Formula; Symmetry; System; Theory; Average DOS within approximately ±0.4 eV of the Fermi level [states/eV per atom]; Maximum site-projected spin moment [μB]; Total energy per atom referenced to zero strain [meV atom⁻¹]; Uniaxial stress (tension positive) [GPa]
Pd5VTe; P4/mmm; +1.5% uniaxial strain along [001]; DFT (PBEsol); 0.883; 1.526; 1.032; 1.586